Calculated properties

Within B3LYP-D4/C-PCM with no outer waters, the monocation [Ca(HO₂)(H₂O)₆]⁺ in water solution (distorted dodecahedral, singlet, ligand bound by 1 O and 1 OH, protonated at coordinated O; ligand, in any protonation state: peroxide) is found to have an interatomic distance from Ca to the ligand's O donor atom of 2.292 Å, a bond length from Ca to the ligand's OH of 2.463 Å, a length of the shortest Ca–OH₂ bond of 2.439 Å and a largest Ca–Ow bond distance of 2.494 Å.